Rh in Fm-3m, ledge along [011] on the (100)-oriented surface, unreconstructed, monatomic step, from vicinal (11 -1 1), terrace width 14.7 Å; DFT (PBEsol) (remark: the same calculation in r2SCAN+rVV10 missed its lab check); energy to form one repeat length of step edge 229 meV; formation energy per unit length of step edge 85.9 meV/Å
MoSi2, ledge along [1-11] on the (110)-oriented surface, C11b structure, unreconstructed, one layer high, from the vicinal (2 1 -1) surface with terraces 5.9 Å wide, second lowest-energy edge termination in PBEsol at midway chemical potentials, whose least coordinated atom is Si with 5 neighbours, with 1 more Si atom per period than the crystal and its terraces would have; DFT (PBEsol) (remark: the same calculation in r2SCAN+rVV10 missed its lab check); step-edge formation energy per repeat (Δμ at the centre of the window between the elemental limits) 823 meV; E_step per unit length (μ midway between the pure-element limits) 182.4 meV/Å; step energy per repeat unit under Mo-rich conditions (Δμ_Mo = 0 relative to elemental Mo) 1276 meV; step energy per repeat unit under Si-rich conditions (Δμ_Si = 0 relative to elemental Si) 371 meV
RuAl in Pm-3m, step along [1-11] on the (110) surface, unreconstructed, one layer high, from the vicinal (3 2 -1) surface with terraces 6.1 Å wide; DFT (PBEsol) (remark: the same calculation in r2SCAN+rVV10 missed its lab check); energy to form one repeat length of step edge 814 meV; formation energy per unit length of step edge 157.9 meV/Å
W in Im-3m, ledge along [1-10] on the (110)-oriented surface, unreconstructed, monatomic step, from vicinal (5 5 -2), terrace width 7.9 Å; RPBE on rescaled PBEsol geometries (remark: the same calculation in r2SCAN+rVV10 missed its lab check); energy to form one repeat length of step edge 917 meV; formation energy per unit length of step edge 202.8 meV/Å
Ir in Fm-3m, ledge along [011] on the (100)-oriented surface, unreconstructed, monatomic step, from vicinal (7 -1 1), terrace width 9.5 Å; LDA on rescaled PBEsol geometries (remark: the same calculation in r2SCAN+rVV10 missed its lab check); energy to form one repeat length of step edge 218 meV; formation energy per unit length of step edge 80.6 meV/Å
CoSi2, A step (close-packed, with a square microfacet) on the (111) surface, fluorite structure, unreconstructed, terrace ending in a whole Si-Co-Si layer, one layer high, from the vicinal (113) surface with terraces 5.4 Å wide, second lowest-energy edge termination in PBEsol at midway chemical potentials, whose least coordinated atom is Si with 5 neighbours, stoichiometric; DFT (PBEsol) (remark: the same calculation in r2SCAN+rVV10 missed its lab check); energy to form one repeat length of step edge 1224 meV; formation energy per unit length of step edge 325.8 meV/Å
NiAl in Pm-3m, step along [001] on the (110) surface, unreconstructed, one layer high, from the vicinal (210) surface with terraces 6.1 Å wide, lowest-energy edge termination in PBEsol at midway chemical potentials, whose least coordinated atom is Al with 8 neighbours, with 0.5 more Al atoms per period than the crystal and its terraces would have; DFT (PBEsol) (remark: the same calculation in r2SCAN+rVV10 missed its lab check); step-edge formation energy per repeat (Δμ at the centre of the window between the elemental limits) 329 meV; E_step per unit length (μ midway between the pure-element limits) 114.8 meV/Å; step energy per repeat unit under Ni-rich conditions (Δμ_Ni = 0 relative to elemental Ni) 668 meV; step energy per repeat unit under Al-rich conditions (Δμ_Al = 0 relative to elemental Al) -11 meV
Al3Sc, open [11-2] step on the (111) surface, L12 structure, unreconstructed, one layer high, from the vicinal (243) surface with terraces 8.6 Å wide, second lowest-energy edge termination in PBEsol at midway chemical potentials, whose least coordinated atom is Al with 6 neighbours, with 0.33 fewer Sc atoms per period than the crystal and its terraces would have; RPBE on rescaled PBEsol geometries (remark: the same calculation in r2SCAN+rVV10 missed its lab check); step-edge formation energy per repeat (Δμ at the centre of the window between the elemental limits) 1418 meV; E_step per unit length (μ midway between the pure-element limits) 140.0 meV/Å; step energy per repeat unit under Al-rich conditions (Δμ_Al = 0 relative to elemental Al) 1129 meV; step energy per repeat unit under Sc-rich conditions (Δμ_Sc = 0 relative to elemental Sc) 1708 meV
NiSi2, B step (close-packed, with a triangular microfacet) on the (111) surface, fluorite structure, unreconstructed, terrace ending in a whole Si-Ni-Si layer, one layer high, from the vicinal (221) surface with terraces 11.0 Å wide, third lowest-energy edge termination in PBEsol at midway chemical potentials, whose least coordinated atom is Si with 4 neighbours, with 1 more Si atom per period than the crystal and its terraces would have; LDA on rescaled PBEsol geometries (remark: the same calculation in r2SCAN+rVV10 missed its lab check); step-edge formation energy per repeat (Δμ at the centre of the window between the elemental limits) 1019 meV; E_step per unit length (μ midway between the pure-element limits) 268.6 meV/Å; step energy per repeat unit under Ni-rich conditions (Δμ_Ni = 0 relative to elemental Ni) 1364 meV; step energy per repeat unit under Si-rich conditions (Δμ_Si = 0 relative to elemental Si) 674 meV
Ru in P63/mmc, ledge along [0001] on the (10-10)-oriented surface, single-height step modelled by the stepped (4-1-30) surface without reconstruction, terraces 9.4 Å across ending in two closely spaced planes, edge termination most favoured by PBEsol, whose most undercoordinated atom is 7-coordinate Ru; LDA on rescaled PBEsol geometries (remark: the same calculation in r2SCAN+rVV10 missed its lab check); energy to form one repeat length of step edge 1136 meV; formation energy per unit length of step edge 269.2 meV/Å
Al in Fm-3m, close-packed A-step edge (square microfacet) on the (111) face, unreconstructed, monatomic step, from vicinal (223), terrace width 11.5 Å; LDA on rescaled PBEsol geometries (remark: the same calculation in r2SCAN+rVV10 missed its lab check; not converged with the slab's thickness or the k-mesh); energy to form one repeat length of step edge 251 meV; formation energy per unit length of step edge 88.9 meV/Å
Co in P63/mmc, open [1-100] step on the (0001) surface, unreconstructed monatomic steps, vicinal (11-24) surface, terrace width 2.5 Å, averaged over the two alternating steps; LDA on rescaled PBEsol geometries (remark: the same calculation in r2SCAN+rVV10 missed its lab check); energy to form one repeat length of step edge 1013 meV; formation energy per unit length of step edge 240.6 meV/Å
Mo in Im-3m, step along [1-10] on the (110) surface, unreconstructed, one layer high, from the vicinal (5 5 -2) surface with terraces 7.8 Å wide; LDA on rescaled PBEsol geometries (remark: the same calculation in r2SCAN+rVV10 missed its lab check); energy to form one repeat length of step edge 803 meV; formation energy per unit length of step edge 182.5 meV/Å
TiN in Fm-3m, ledge along [011] on the (100)-oriented surface, vicinal (9 -1 1), terrace width = 13.4 Å, step height = 1 layer, unreconstructed, minimum-energy edge termination (PBEsol, midpoint μ), CN_min = 3 (N), N excess vs bulk + terraces = 0.5 atoms/period; LDA on rescaled PBEsol geometries (remark: the same calculation in r2SCAN+rVV10 missed its lab check); step-edge formation energy per repeat (Δμ at the centre of the window between the elemental limits) 1123 meV; E_step per unit length (μ midway between the pure-element limits) 379.9 meV/Å; step energy per repeat unit under Ti-rich conditions (Δμ_Ti = 0 relative to elemental Ti) 2212 meV; step energy per repeat unit under N-rich conditions (Δμ_N = 0 relative to elemental N) 34 meV
WSi2, ledge along [1-10] on the (110)-oriented surface, C11b structure, unreconstructed, one layer high, from the vicinal (3 3 -2) surface with terraces 11.7 Å wide, third lowest-energy edge termination in PBEsol at midway chemical potentials, whose least coordinated atom is W with 5 neighbours, with 1 fewer Si atom per period than the crystal and its terraces would have; r2SCAN+rVV10 on rescaled PBEsol geometries (remark: this method missed its lab check; the unreconstructed terrace may be unstable against steps); step-edge formation energy per repeat (Δμ at the centre of the window between the elemental limits) 1772 meV; E_step per unit length (μ midway between the pure-element limits) 390.4 meV/Å; step energy per repeat unit under W-rich conditions (Δμ_W = 0 relative to elemental W) 1525 meV; step energy per repeat unit under Si-rich conditions (Δμ_Si = 0 relative to elemental Si) 2019 meV
Cu in Fm-3m, close-packed A-step edge (square microfacet) on the (111) face, unreconstructed, monatomic step, from vicinal (335), terrace width 8.0 Å; r2SCAN+rVV10 on rescaled PBEsol geometries (remark: this method missed its lab check); energy to form one repeat length of step edge 332 meV; formation energy per unit length of step edge 131.4 meV/Å